DFT results

the reaction CH2CH(CH2)O* + O* → CH2CH(CH)O* + OH* on Rh(211) by harmonic transition-state theory on optB88-vdW//rev-vdW-DF2 (remark: the same calculation in rev-vdW-DF2 missed its lab check on barriers) -> log10 of the forward rate constant in site⁻¹ s⁻¹ at 200 °C and unit coverages 1.8, log10 of the forward rate constant in site⁻¹ s⁻¹ at 300 °C and unit coverages 3.8, log10 of the forward rate constant in site⁻¹ s⁻¹ at 400 °C and unit coverages 5.1, log10 of the backward rate constant in site⁻¹ s⁻¹ at 300 °C and unit coverages 0.0
AlH(CH3)Cl_ads → AlH(CH3)_ads + Cl_ads on aluminum-terminated RuAl(100) by harmonic transition-state theory on optB88-vdW//rev-vdW-DF2 (remark: the same calculation in rev-vdW-DF2 missed its lab check on barriers) -> log10 k_fwd (s⁻¹) at 200 °C 6.8, log10 k_fwd (s⁻¹) at 300 °C 7.9, log10 k_fwd (s⁻¹) at 400 °C 8.6, log10 of the backward rate constant in site⁻¹ s⁻¹ at 300 °C and unit coverages 11.7, log10 of the fraction of gas-phase collisions with the surface that lead to reaction at 300 °C 0.0
solid C3H9NOSi (SMILES CC(C)=NO[SiH3]), molecular crystal, space group P21/c, 4 formula units per primitive cell by rev-vdW-DF2 (remark: this method missed its lab check on differences between like compounds; melting and decomposition are ignored; this functional's sublimation energies depend on the pseudopotentials) -> base-10 logarithm of the vapor pressure in Pa at -75 °C -0.5, base-10 logarithm of the vapor pressure in Pa at -25 °C 2.8, base-10 logarithm of the vapor pressure in Pa at 25 °C 4.9, equilibrium sublimation temperature at p = 1 Torr 237 K
bare Mo(110), reaction [C6H5N]H* + InMe3 → [C6H5N]InMe2* + CH4 (InMe3 = trimethylindium) at a full inhibitor layer of aniline (bound by aniline → C6H6N* + ½ H2; 2.6 per nm²), 1.54 nm² cell, gas at 10 Pa by transition-state theory on r2SCAN+rVV10 (remark: not checked against measurements; with estimated vibrations) -> log10 of the site-normalized net reaction rate in s⁻¹ at 150 °C, with competing channels neglected -8.2, log10 of the site-normalized net reaction rate in s⁻¹ at 250 °C, with competing channels neglected -6.9, log10 of the site-normalized net reaction rate in s⁻¹ at 350 °C, with competing channels neglected -6.0
Sn at the coherent interface of Cu(111) with two sheets of h-BN, most stable site, one solute atom per 0.66 nm², matched at 1:1 surface cells, rotated by 0°, BN strained by 0.7% and 0.7% by r2SCAN+rVV10 (remark: an idealized interface, with no sites tried inside the BN) -> closest Sn-Cu separation at the solute atom 2.59 angstrom, closest Sn-N separation at the solute atom 3.01 angstrom, closest Sn-B separation at the solute atom 3.31 angstrom, Q_Bader(Sn solute) 0.27 e, atomic magnetic moment of the Sn solute, Hirshfeld partitioning 0.00 μ_B, Sn solute Voronoi volume 15.7 Å³
clean Ru(0001) surface, RuO4 adsorbed on a full inhibitor layer of 3-hexyne (bound by hexyne → C6H9* + ½ H2; 3.2 per nm²), less one molecule per cell,, slab cell with a surface area of 1.57 nm² by transition-state theory on rev-vdW-DF2//r2SCAN+rVV10 (remark: not checked against measurements; with estimated vibrations) -> Arrhenius activation energy of molecular desorption at 250 °C 3.24 eV, lg(k_des/s⁻¹), molecular desorption, T = 150 °C -20.9, lg(k_des/s⁻¹), molecular desorption, T = 250 °C -13.5, lg(k_des/s⁻¹), molecular desorption, T = 350 °C -8.5
amorphous SiO2 surface bearing 4.1 OH groups per nm², reaction O-H* + MoO2Cl2 → O-MoO2Cl* + HCl at a full inhibitor layer of benzotriazole (bound by benzotriazole + OH* → C6H4N3* + H2O; 2.1 per nm²), less one molecule per cell,, 10 Pa gas pressure, 1.45 nm² cell by transition-state theory on r2SCAN+rVV10 (remark: not checked against measurements; one patch of a glass that a learned potential made; the reference layer relaxed to a lower form; the slab has a lower form; with estimated vibrations) -> log10 of the site-normalized net reaction rate in s⁻¹ at 250 °C, with competing channels neglected -2.3, log10 of the site-normalized net reaction rate in s⁻¹ at 400 °C, with competing channels neglected -1.9, log10 of the site-normalized net reaction rate in s⁻¹ at 550 °C, with competing channels neglected -1.6
bare NiSi(010), in the setting Pnma, whose b is the shortest axis, surface Ni atom (bonded to 4 Si, and to P of the adsorbate; 0.2 Å above the adsorbate-free surface's top heavy atom) beside intact adsorbed PH3, coverage 0.89 per nm² by r2SCAN ΔSCF on r2SCAN+rVV10 geometries (remark: its lab check passed, but had no case like this; the thin slab distorts; the surface is metastable, as it has a lower form; its calibration, in a metal, may not carry over; at best metastable, as a reacted form is lower) -> Fermi-referenced Ni 2p3/2 XPS binding energy calibrated to a single measured peak 853.35 eV
the gas-phase dissociative electron attachment e⁻ + Ir(SiH3)(CO)4 → Ir(CO)4⁻ + SiH3 by ωB97M-V//ωB97X-D3(BJ) (remark: not checked against measurements) -> thermodynamic energy threshold E_thr at 0 K 0.22 eV
O vacancy near the interface in HfO2/SiO2/Si(001), 2.6 Å into the amorphous SiO2 from interface 1, the upper (001) face of Si against SiO2, total charge 0, reaction: among the atoms of Si-Si + HF, a step that breaks F-H and forms Hf-O, O-Hf, Si-H and Si-F by r2SCAN + harmonic transition-state theory (remark: one path at one site in one model; a more direct path may be much lower; the reactants have a lower arrangement; only H's modes are counted; no tunnelling; not checked against measurements) -> forward H/D kinetic isotope effect at 125 °C 3.7, forward H/D kinetic isotope effect at 400 °C 2.2
the reaction CH3N(CH)CH* → CH3NCH* + CH* on Al/Ir-terminated IrAl(110) by harmonic transition-state theory on optB88-vdW//rev-vdW-DF2 (remark: the same calculation in rev-vdW-DF2 missed its lab check on barriers) -> log10 k_fwd (s⁻¹) at 200 °C -2.4, log10 k_fwd (s⁻¹) at 300 °C 0.3, log10 k_fwd (s⁻¹) at 400 °C 2.1, log10 of the backward rate constant in site⁻¹ s⁻¹ at 300 °C and unit coverages 3.1
amorphous Ga2O3 (a-Ga2O3), O vacancy (charge +1; the missing O was bonded to 3 Ga; nearest metals Ga at 1.7 Å, Ga at 2.0 Å, Ga at 2.3 Å, Ga at 3.1 Å and Ga at 3.6 Å) by r2SCAN (remark: not checked against measurements; a learned potential made the glass; this form is never the stable one in HSE06) -> rms EPR linewidth ΔB_rms (whole pattern, In, Ga and H hyperfine structure) 78.4 mT, residual In, Ga and H hyperfine-induced ESR width without the dominant nucleus (SD of the full spectrum about its centre) 12.2 mT, unpaired-spin participation ratio relative to the cell size (about 180 atoms) 0.034
InGaZnO4 quenched into the amorphous state at 270 K ps⁻¹, In atom (bonded to 6 O; 2.65 Å from the defect) at interstitial H (charge -1; as a hydroxyl; nearest metals Ga at 2.2 Å, In at 2.6 Å, In at 2.6 Å, Zn at 2.9 Å and In at 3.4 Å) by r2SCAN (remark: not checked against measurements; a learned potential made the glass; it may ionize in a larger cell; metals trap two of the electrons, and in HSE06 such forms are almost never as stable as charge +1; without the cell's charged background, about 0.2 eV higher per unit of positive charge; with the core hole its sign may differ) -> initial-state contribution to the In 1s binding energy shift from the average over In atoms in the defect-free film -0.11 eV, change in the atom's initial-state In 1s binding energy on introducing the defect 0.02 eV
monoclinic (P21/c) ZrO2, clamped to the polar phase's (111) plane at +3% biaxial strain, in its own lowest orientation by r2SCAN+rVV10 -> volume per cation 34.38 Å³, average biaxial film stress σf (compressive negative) 1.0 GPa
the bcc W(110) / 3 atomic planes of N-terminated rock-salt TiN(111) / fcc Cu(111) junction, listed from the bottom up, matched at 10:9:12 surface cells, strained by up to 2.2%, each crystal's close-packed rows turned from the last one's by 0° then 29° by r2SCAN + Landauer transport (remark: this method missed its lab check on sharp joins of pure metals; an idealized interface) -> area-specific resistance 7.46 fΩ m², electron reflection coefficient R (mean), bottom W side incidence 86.0 %, average probability that an electron coming from the upper Cu is reflected 89.5 %, conductance per area from the Landauer formula 0.1176 ×10¹⁵ S/m²
isolated Na⁰–Zn⁰ atom pair, lowest electronic state found, relative to the separated-atom limit by scalar-relativistic ωB97M-V (remark: not checked against measurements) -> pair potential V(r) at r = 2.8 Å 0.041 eV
monoclinic hafnia (No. 14), substitutional Si impurity at the Hf site, lowest-energy structure taken separately for each charge by r2SCAN (remark: not checked against measurements) -> relaxation volume of the defect with charge -1, electron chemical potential at the VBM 5.2 Å³, relaxation volume in charge state -1 with the Fermi level at the conduction band minimum 4.3 Å³
an isolated pair of neutral Mg and Hg atoms, lowest electronic state found, relative to the separate atoms by scalar-relativistic PBE0 (remark: not checked against measurements) -> pair potential V(r) at r = 1.2 Å 53.98 eV, pair potential V(r) at r = 1.3 Å 36.27 eV, pair potential V(r) at r = 1.4 Å 24.85 eV, pair potential V(r) at r = 1.5 Å 17.22 eV, pair potential V(r) at r = 1.6 Å 12.05 eV, pair potential V(r) at r = 1.8 Å 6.006 eV
gaseous CF2=C=CF2, name: tetrafluoroallene by ωB97M-V//ωB97X-D3(BJ) -> C 2p AO contribution to the excess-electron MO (optimized anion) 76 %, F 2p AO contribution to the excess-electron MO (optimized anion) 20 %, fraction of the relaxed anion's excess-electron orbital outside the occupied free-atom shells 4 %, root-mean-square (RMS) radius of the orbital occupied by the extra electron in the geometry-optimized anion 1.7 angstrom
amorphous InGaO_x (In/Ga = 1/5), O atom (bonded to 3 Ga; 2.58 Å from the defect) at an O vacancy (charge 0; the missing O was bonded to 3 Ga; nearest metals Ga at 1.5 Å, Ga at 1.6 Å, Ga at 2.2 Å, Ga at 3.5 Å and Ga at 3.9 Å) by r2SCAN (remark: such values missed their lab check; a learned potential made the glass) -> C_Q (e²qQ/h) of ¹⁷O 6.07 MHz, EFG asymmetry parameter η 0.16
clean W(110) surface, C atom (in C5O5W; bonded to O and W, and to 3 W of the surface; C-O 1.38 Å, C-W 2.25 Å, C-surface W 2.09 to 2.27 Å) of reacted W(CO)6 (split into C5O5W (on W) and CO (on W)), adsorbate coverage of 0.88 per nm² by r2SCAN on r2SCAN+rVV10 geometries (remark: other products may be lower) -> Bader atomic charge q(C) in the electronic ground state -0.38 e, Bader charge of C with the core hole (hole charge included) -0.83 e, change in adsorbate Bader electron population from the ground state to the core-hole state (overestimates electron transfer) 1.05
S at the Cu/β-Si3N4 coincidence phase boundary, (111) plane of Cu against (0001) plane of β-Si3N4, preferred site, area per solute 0.50 nm², surface cell ratio 9:1, relative rotation 0°, residual Si3N4 strain -0.3% / -0.3% by r2SCAN (remark: an idealized interface, with no sites tried inside the Si3N4) -> closest S-Si separation at the solute atom 2.17 angstrom, closest S-Cu separation at the solute atom 2.18 angstrom, closest S-N separation at the solute atom 2.94 angstrom, Q_Bader(S solute) -1.06 e, S solute Voronoi volume 14.6 Å³
o-Hf0.5Zr0.5O2 (Pbcn), on a (001) polar-phase template at -1% epitaxial strain, in its own energetically favored orientation, one Hf16Zr16O64 quasirandom configuration by r2SCAN+rVV10 -> CN_eff(Hf) 5.8, average bond length of Hf 2.084 angstrom, CN_eff(Zr) 5.8, average bond length of Zr 2.097 angstrom, CN_eff(O) 2.9, average bond length of O 2.090 angstrom
gas-phase ion-pair formation e⁻ + Rh(allyl)3 → Rh(allyl)2⁺ + allyl⁻ + e⁻ by r2SCAN-D4//ωB97X-D3(BJ) (remark: not checked against measurements) -> thermodynamic energy threshold E_thr at 0 K 7.91 eV